iron orthoniobate (P2$_{1}$2$_{1}$2, #18)
functional: HSE06, on the structure from r²SCAN+U, of the electrons alone, at long wavelengths
refractive index: 2.431
birefringence: 0.102

Na$_{3}$CaFe$_{2}$(PO$_{4}$)$_{3}$ (R$\bar{3}$c, #167)
functional: r²SCAN+U
bulk modulus: 107 GPa

La3Ga5O12 (Ia-3d)
functional: HSE06 hybrid DFT
calculated least direct gap: 4.77 eV
density: 6.28 g/cm³
energy above competing phases: -10 meV/atom

orthorhombic stannous tungstate
functional: HSE06 hybrid DFT
net moment: 0.00 μB per atom

CsCoGe$_{2}$O$_{6}$ (P$\bar{3}$1m, #162), temperature: 300
functional: r²SCAN+U
mean lattice thermal conductivity with one isotope of each element at 300 K by the Boltzmann equation in r2SCAN+U: 14.25 W/(m K)
share of the heat-carrying phonons' scattering that is by four-phonon collisions at 300 K by the Boltzmann equation in r2SCAN+U: 6.3 %
free path beyond which half of the heat is carried at 300 K by the Boltzmann equation in r2SCAN+U: 30.8 nm

MgZnGe3Te5 (R3m)
functional: r²SCAN+rVV10
calculated band gap: 1.11 eV

Sn$_{2}$SbTe$_{2}$ (R3m, #160)
functional: r²SCAN+rVV10
density: 6.40 g/cm³
energy above competing phases: 12 meV/atom
cohesive energy: 3.16 eV/atom

barium holmium palladium oxide BaHo$_{2}$PdO$_{5}$ (P4/mbm, #127)
functional: HSE06 hybrid DFT
remark: 4f levels left out
calculated band gap: 3.85 eV

tin vanadium oxide SnV$_{2}$O$_{7}$ (Pa$\bar{3}$, #205)
functional: r2SCAN meta-GGA
shear modulus: 32 GPa
Young's modulus: 83 GPa

PbSnC$_{4}$N$_{2}$H$_{16}$I$_{6}$ (P1, #1)
functional: optB86b-vdW
density: 3.74 g/cm³
energy above competing phases: 39 meV/atom

sodium scandium iridium hydride NaScIrH$_{6}$ (F$\bar{4}$3m, #216)
functional: r2SCAN meta-GGA
net moment: 0.00 μB per atom

perovskite-type copper(II) tantalate (Pmmm, #47)
functional: r²SCAN+U
volume: 11.8 Å³ per atom

Sn$_{2}$GeTe$_{3}$ (Pnma, #62)
functional: r²SCAN+rVV10
lattice thermal conductivity along a at 300 K by the Boltzmann equation in r2SCAN: 0.58 W/(m K)
lattice thermal conductivity along b at 300 K by the Boltzmann equation in r2SCAN: 1.59 W/(m K)
lattice thermal conductivity along c at 300 K by the Boltzmann equation in r2SCAN: 0.95 W/(m K)
free path beyond which half of the heat is carried at 300 K by the Boltzmann equation in r2SCAN: 15.4 nm
mean lattice thermal conductivity with one isotope of each element at 300 K by the Boltzmann equation in r2SCAN: 1.06 W/(m K)
share of the heat-carrying phonons' scattering that is by four-phonon collisions at 300 K by the Boltzmann equation in r2SCAN: 15.9 %

lanthanum bismuth vanadium oxide LaBiV$_{2}$O$_{8}$ (I$\bar{4}$, #82)
functional: r2SCAN meta-GGA
density: 6.11 g/cm³
energy above competing phases: 12 meV/atom
cohesive energy: 5.88 eV/atom

LiCaBr$_{3}$Cl$_{2}$ (Pnma, #62)
functional: r²SCAN, on the structure from r²SCAN
electronic permittivity in r2SCAN: 4.47

PSe (P2$_{1}$/c, #14)
functional: r²SCAN+rVV10
energy of formation: -0.08 eV per atom

lithium copper titanium oxide Li$_{5}$Cu$_{3}$Ti$_{4}$O$_{12}$ (C2/m, #12)
functional: r²SCAN+U
density: 4.22 g/cm³
energy above competing phases: 0 meV/atom

Sr2AuTe (Cmcm)
functional: r²SCAN+rVV10
energy of formation: -1.32 eV per atom

indium gallium oxide In$_{2}$Ga$_{3}$O$_{7}$ (P6$_{3}$/mmc, #194)
functional: r2SCAN meta-GGA
density: 6.35 g/cm³
energy above competing phases: 102 meV/atom
cohesive energy: 4.61 eV/atom
states at Fermi level: 0.07 per eV per atom

CsSnBi intermetallic (Pnma, #62), temperature: 300
functional: r2SCAN meta-GGA
lattice thermal conductivity in its best direction at 300 K by the Boltzmann equation in r2SCAN: 0.16 W/(m K)
mean lattice thermal conductivity with one isotope of each element at 300 K by the Boltzmann equation in r2SCAN: 0.14 W/(m K)
share of the heat-carrying phonons' scattering that is by four-phonon collisions at 300 K by the Boltzmann equation in r2SCAN: 16.8 %
free path beyond which half of the heat is carried at 300 K by the Boltzmann equation in r2SCAN: 10.4 nm
lattice thermal conductivity along a at 300 K by the Boltzmann equation in r2SCAN: 0.12 W/(m K)
lattice thermal conductivity along b at 300 K by the Boltzmann equation in r2SCAN: 0.16 W/(m K)

gadolinium iron iridium boride Gd$_{2}$FeIrB$_{4}$ (P2$_{1}$/m, #11)
functional: r²SCAN+rVV10
remark: the magnetic order is undecided
largest atomic moment: 7.05 μB
magnetisation: 1.50 T
size of the spin polarisation at Fermi level: 52 %
lead of parallel spins over the best other order: -57 meV per magnetic atom

chromium aluminum boride Cr$_{2}$AlB$_{2}$ (Cmmm, #65)
functional: r2SCAN meta-GGA
shear modulus: 183 GPa
Young's modulus: 423 GPa

TaCoSi (F-43m), temperature: 600, bands: hse06, carriers: holes, doping: 19
functional: perturbation theory (r²SCAN)
electronic permittivity, as AMSET was given it: 18.0

In$_{4}$Ta$_{4}$O$_{3}$(CN$_{2}$)F$_{16}$ (I4mm, #107), no spin
functional: HSE06 hybrid DFT
energy of formation: -2.56 eV per atom